First-principles data

PBEsol predicts that the AlBP₂(010) surface [Cm, No. 8] (6.6 Å thick layer) has an electron affinity of 4.40 eV. r2SCAN gives an atomically thin sheet of MoS₂ an electron affinity of 4.39 eV. r2SCAN predicts that the hexagonal CdSe(101̄0) surface (15.2 Å thick layer) has an electron affinity of 4.61 eV. In the lab, CdSe (wurtzite, P63mc) shows an electron affinity of 4.95 eV (300 K). HSE06@PBE predicts that an atomically thin sheet of CdCl₂ [P4̄m2, No. 115] (2L) has an electron affinity of 4.22 eV. PBE+D3(BJ) predicts that the (11-20) surface of Ca2Cl3Br [P-6m2] (7.1 Å film) has an electron affinity of 2.00 eV. PBEsol gives the (100) surface of HfO2 [P42/nmc] (10.8 Å film) an electron affinity of 2.00 eV. In experiments on HfO2 (phase not stated), the electron affinity is 2.7 eV. HSE06@PBE gives the (11-20) surface of In2GaP3 [P3m1] (6.1 Å film) an electron affinity of 4.52 eV. LDA gives the ZrSiC₂(112̄0) surface [R3m, No. 160] (8.2 Å thick layer) an electron affinity of 3.26 eV. PBEsol predicts that the InGaNSb(112̄0) surface [P3m1, No. 156] (7.7 Å thick layer) has an electron affinity of 4.37 eV. r²SCAN+D4 gives the (100) surface of MgZn4S5 [Imm2] (7.6 Å film) an electron affinity of 3.20 eV. PBE gives the layered α-LiAlO₂(112̄0) surface (7.0 Å thick layer) an electron affinity of 2.45 eV. rVV10 gives the Sn(0001) surface [P6₃/mmc, No. 194] (7.7-Å-thick slab passivated with hydrogen) an electron affinity of 4.78 eV. PBE predicts that the orthorhombic LaScO₃(100) surface [Pnma, No. 62] (8.6 Å thick layer) has an electron affinity of 1.77 eV. r2SCAN gives the NbVO₅(010) surface [Cm, No. 8] (7.4 Å thick layer) an electron affinity of 4.96 eV. vdW-DF2 gives the Ga₂NP(112̄0) surface [P3m1, No. 156] (5.3 Å thick layer) an electron affinity of 4.74 eV. PBEsol gives the zircon-type ScPO₄(110) surface [I4₁/amd, No. 141] (7.0 Å thick layer) an electron affinity of 3.61 eV. r²SCAN+rVV10 gives a sheet of PtS2 [P-3m1] (1 layer) an electron affinity of 4.64 eV. r²SCAN+rVV10 gives the Cd₂HgZn₂S₅(112̄0) surface [R3m, No. 160] (8.0 Å thick layer) an electron affinity of 4.27 eV. PBE gives the TiSiO₄(100) surface [Pmn2₁, No. 31] (5.6 Å thick layer) (remark: doubtful: a label or description may not fit the structure that was computed) an electron affinity of 4.77 eV. PBE+D3(BJ) gives the GeSi₂N₄(010) surface [P2₁/m, No. 11] (4.4 Å thick layer) an electron affinity of 5.27 eV. r2SCAN predicts that the ordered In₀.₇₅Ga₀.₂₅P(010) surface [Cm, No. 8] (8.2 Å thick layer) has an electron affinity of 3.86 eV. PBE gives the ordered Sc₀.₅Ga₀.₅N(112̄0) surface [P3m1, No. 156] (8.4 Å thick layer) an electron affinity of 2.58 eV. HSE06@PBE predicts that the (11-20) surface of wurtzite GaP [P63mc] (5.8 Å film) has an electron affinity of 4.30 eV. Experiment gives GaP (zincblende, F-43m) an electron affinity of 3.8 eV (298 K). PBE0@PBE predicts that a sheet of BiSbSeTe2 [R3m] (3 layers) (remark: doubtful) has an electron affinity of 4.21 eV. PBE+D3(BJ) predicts that the Si₂CGe(112̄0) surface [P3m1, No. 156] (6.9 Å thick layer) has an electron affinity of 4.39 eV. HSEsol gives an atomically thin sheet of W₂Mo₂S₅Se₃ (remark: doubtful) an electron affinity of 3.70 eV. LDA predicts that the In₃Ga₂P₄As(112̄0) surface [R3m, No. 160] (6.2 Å thick layer) has an electron affinity of 4.74 eV. HSE06@PBE gives the (10-10) surface of wurtzite CdTe [P63mc] (12.1 Å film) an electron affinity of 3.92 eV. In experiments on CdTe (zinc blende, F-43m), the electron affinity is 4.28 eV (300 K). PBEsol predicts that the InGaPAs(112̄0) surface [P3m1, No. 156] (8.1 Å thick layer) has an electron affinity of 3.82 eV. LDA gives the Al₅P₂As₂Sb(010) surface [Imm2, No. 44] (8.1 Å thick layer) an electron affinity of 4.40 eV. PBE gives a slab model of the (0001) surface of MgSnO₃ (film thickness ~10 Å) an electron affinity of 3.22 eV. PBEsol predicts that the (111) surface of Sr2FeH6 [Fm-3m] (12.9 Å film) (remark: doubtful) has an electron affinity of 1.19 eV.